Simulation summary

Experimentally, unstrained Si3N4 (amorphous) has a band gap of 5.0 eV (approximate value). Calculations on β-silicon nitride (-1.5% uniaxial strain parallel to [0001]) with HSE06@PBE yield a computed electronic band gap of 5.99 eV.